Calculated properties

silver iron fluoride (AgFeF5) (C2/c, #15) | r²SCAN+U (remark: not an altermagnet) | current spin polarization along the optimal direction 0.00 % | maximal altermagnetic spin-splitting energy 0.00 eV | average altermagnetic spin splitting 0.000 eV
Al2Co3FeHfMo (Pmm2, #25) | PBEsol | cell volume per atom 12.8 Å3/atom
C2CrMgO6 (C2/c, #15) | r²SCAN+U+rVV10 | theoretical density 2.94 g/cm3 | formation energy with respect to competing phases 146 meV atom⁻¹
bismuth iridium selenide (Bi2IrSe5) (P21/m, #11) | HSE06+D3 | calculated band gap Eg 1.07 eV
In2SSe2 (Cc, #9) | r²SCAN+rVV10 | modulus of elasticity in shear 14 GPa | Young's modulus of elasticity 37 GPa
zirconium molybdenum nitride (Zr3MoN6) (R3, #146) | r2SCAN | magnetization M 0.00 μB per atom
ZrV2O5 (Cmcm) | HSE06 | E_f -3.06 eV per atom
beryllium cadmium tin arsenide (BeCdSn2As4) (I-42m, #121), (103) face | r²SCAN+rVV10 | surface energy σ 0.90 J/m2
ruthenium tungsten oxide (RuWO5) (Cc, #9) | r²SCAN+rVV10 | theoretical density 7.66 g/cm3 | formation energy with respect to competing phases 58 meV atom⁻¹ | energy of cohesion 6.00 eV per atom
copper metasilicate (Pnma, #62) | r²SCAN+U (remark: the magnetic order is undecided) | magnetization M 0.10 μB per atom
silver nickel telluride (Ag4NiTe4) (R-3, #148) | r²SCAN+rVV10 | theoretical density 8.15 g/cm3 | formation energy with respect to competing phases 30 meV atom⁻¹ | energy of cohesion 3.17 eV per atom | electronic density of states at the Fermi level N(EF) 0.25 per eV per atom
Co2VO6 (P-31m) | r2SCAN | largest site-resolved magnetic moment 0.32 μ_B | magnetic polarization J 0.15 T | modulus of the electron spin polarization P(EF) 100 %
Bi2NP (P1, #1) | r²SCAN+rVV10 | E_f -0.12 eV per atom
titanium tungsten nitride (Ti2WN2) (P4/nmm, #129) | r2SCAN | calculated band gap Eg 0.00 eV
V4CrRh intermetallic (P3m1, #156) | r2SCAN | magnetization M 0.08 μB per atom
AgNTeTh (P4/nmm, #129) | HSE06 | B (HSE06) 76 GPa | modulus of rigidity from HSE06 42 GPa | Young's modulus E from the HSE06 hybrid functional 107 GPa